TaPt3Se6Te2 (P3m1, no. 156), neutral Te_Pt defect (site 3 of 3), 36-site supercell, all Δμ = 0 relative to the elemental phases by HSE06+D3(BJ) (remark: doubtful: it includes the strain energy of another functional's geometry) => E_f 1.69 eV
V2Ru3 (I4/mmm), Mn substituting for V, 1 in 10 by hybrid DFT (HSE06) => substitutional energy 0.57 eV
LaY2Cu (P4/mmm, no. 123), (110) surface, d_slab = 9.9 Å by vdW-DF-C09 => D(E) averaged from about 0.2 eV below to about 0.2 eV above E_F 1.233 states/eV per atom
LaRu2GeSi (I4mm, no. 107), (100) surface, d_slab = 8.5 Å by DFT (PBEsol) => E_surf 2.08 J m-2
CaRh6Ge3Sb (P-6m2), Si substituting for Ge, 1 in 9 by DFT (r2SCAN) => substitutional energy -0.51 eV
SrMgGe (Pnma, no. 62), (001) surface, d_slab = 4.2 Å by hybrid DFT (HSE06) => computed energy band gap 0.60 eV
Fe2MnSnN (P4/mmm, no. 123) by DFT (LDA) (remark: doubtful) => E_f -0.36 eV atom⁻¹
dicobalt carbide (Co2C) (Pnnm, no. 58) by HISS => computed energy band gap 0.00 eV